First-principles data

Crystal, Method, Remark, Standard potential E° vs. SHE [V]
aqueous half-reaction [FeF(H2O)5]²⁺ + e⁻ ⇌ [FeF(H2O)5]⁺, PBE0-D3(BJ)/SMD//B3LYP-D4 with no outer waters and a literature proton hydration energy, the same calculation in ωB97M-V/SMD missed its lab check; the method's mean absolute error on like measurements is 0.38 V, 1.09